Computed values

formula; space group; system; functional; electronic heat capacity coefficient calculated with r2SCAN, after any correction for spin-orbit interaction [mJ/(mol K²)]
trigonal Sc5S4Cl2; P-3m1; spin-orbit: if heavy; r2SCAN with the coupling to phonons; 28.07